Calculated properties

compound; symmetry; system; theory; CBM depth below vacuum [eV]
GeSiO4; Cmmm; (010) face, d_slab = 12.3 Å; HSE06@PBE; 5.07